Within PBEsol+U, the (001) surface of tetragonal Rb₂CrCl₄ (rubidium chromium chloride) (space group I4/mmm) (7.9-Å-thick slab) is found to have an electron work function of 2.8 eV.

the orthorhombic V-Pd compound V₄Pd(100) surface (space group Fmmm) (7.7-Å-thick slab) was studied in HSE06, where its electron work function equals 3.8 eV.

A (10-10) slab of La-Ga-Sn compound La₆GaSn₂ (thickness ≈ 7 Å, indices referred to the ordered cell) was studied in PBEsol+SOC, where its electron work function equals 2.9 eV.

The (110) surface of Y3AgZn2 (space group P4/mmm) (7.5 Å film) was studied in WC, where its electron work function equals 2.8 eV.

the cubic Hf-Zr-Mo-Ir compound HfZrMoIr(110) surface (space group F-43m) (9.2-Å-thick slab) was studied in HSEsol+SOC, where its electron work function equals 4.3 eV.

The (110) surface of La5YAg4 (space group P4/mmm) (5.3 Å film) was studied in r2SCAN, where its electron work function equals 2.8 eV.

Within HISS+SOC, a (110) slab of Mg-Ir-Zn compound MgIrZn (around 9 angstroms thick, outermost magnesium swapped out for cadmium) is found to have an electron work function of 4.6 eV.

The (100) surface of CaRh2GaSi (space group P4/nmm) (8.2 Å film) was studied in HSE06, where its electron work function equals 3.9 eV.

Within HSE06, a (100) film of FeIr2Pt (about 8 Å thick, with Mn for the outermost Fe) is found to have an electron work function of 5.0 eV.

Within r2SCAN, the (100) surface of orthorhombic UVC₂ (uranium vanadium carbide) (space group Pnma) (11.0-Å-thick slab) (remark: doubtful) is found to have an electron work function of 3.3 eV.

A sheet of H2CoO2 (space group P-3m1) (4 layers) was studied in rev-vdW-DF2, where its electron work function equals 2.3 eV.

Within PBEsol, a nanosheet of TaWS₃Se (remark: doubtful) is found to have an electron work function of 5.5 eV.

the tetragonal Rh-Pt compound Rh₅Pt₂(101) surface (space group I4/mmm) (8.0-Å-thick slab) was studied in r²SCAN+SOC, where its electron work function equals 4.8 eV.

Within PBEsol, a (010) film of MgOsO4 (about 13 Å thick ({110} on the underlying tetragonal axes), with S for the outermost O) is found to have an electron work function of 5.4 eV.

A (110) film of MoNi2Zn (about 7 Å thick, with Ti for the outermost Mo) was studied in HISS, where its electron work function equals 4.1 eV.

Within BEEF-vdW, the rhombohedral Pt-Ag-Cu compound PtAgCu₂(11-20) surface (space group R-3m) (6.8-Å-thick slab) is found to have an electron work function of 4.7 eV.

Neutral antisite S on the Br sublattice (S_Br) in a sheet of ZrSHBr (supercell of 48 atoms) was studied in LDA (remark: doubtful), where its electron work function equals 6.8 eV.

the monoclinic Sc-Zr-Au compound ScZr₂Au₆(100) surface (space group C2/m) (4.3-Å-thick slab) was studied in HSE12s, where its electron work function equals 3.5 eV.

Within r2SCAN, the rhombohedral Co-Cu compound Co₄Cu₃(11-20) surface (space group R-3m) (3.7-Å-thick slab) is found to have an electron work function of 4.3 eV.

the hexagonal Th-Pt-In compound ThPtIn(10-10) surface (space group P-62m) (13.0-Å-thick slab) was studied in HSE06, where its electron work function equals 3.2 eV.

the monoclinic Ni-Au-Zn compound NiAuZn₃(010) surface (space group P2₁/m) (7.3-Å-thick slab) was studied in r2SCAN, where its electron work function equals 4.5 eV.

Within HSE06, a (10-10) slab of Sc₂InN (scandium indium nitride) (ca. 14 Å thick, in the ordered crystal's own setting, outermost In sites occupied by Ga) is found to have an electron work function of 3.3 eV.

The (100) surface of SrAgIn2Sn (space group I4mm) (4.6 Å film) was studied in BEEF-vdW, where its electron work function equals 4.1 eV.

the hexagonal Sc₄GaC₂Sb(11-20) surface (space group P-6m2) (8.3-Å-thick slab) was studied in PBEsol, where its electron work function equals 2.9 eV.